Computed values

Compound	System	Theory	Mean length of the stretching bonds [Å]
α-cristobalite SiO2(101) surface with 4.9 single silanol groups per nm²	band of the O-H stretch of weakly hydrogen-bonded OH bonded to Si (the lower in wavenumber of 2 such; one mode per cell) at the reacting site before the step O-H* + Hf(MeCp)2Me(OMe) → O-Hf(MeCp)2(OMe)* + CH4, 1.6 nm² surface cell	rev-vdW-DF2	0.981